First-principles data

Task: estimate the r²SCAN result for a gallium atom occupying a mercury lattice site (Ga$_{Hg}$) in Ag$_2$HgGeS$_2$Se$_2$ [C2] (1-in-4 replacement) (remark: doubtful).
Answer: cell spin magnetic moment 0.223 μB and largest on-site spin moment 0.023 μB

Q: What does GGA-PBEsol give for a platinum atom occupying a scandium lattice site (Pt$_{Sc}$) (site 3 of 3) in B-type scandium oxide [C2/m] (1-in-12 replacement)?
A: The cell spin magnetic moment is 1 μB and the largest on-site spin moment is 0.470 μB.

Task: estimate the GGA-PBEsol result for Fe substituting for Ir in SrCa2LaIr [P2/m] (1 in 6) (remark: doubtful).
Answer: cell spin magnetic moment 1.196 μB

Q: What does rMS-RPBEl give for Zn substituting for Si in HfSiO4 [I41/amd] (1 in 8)?
A: The cell spin magnetic moment is 2 μB and the largest on-site spin moment is 0.296 μB.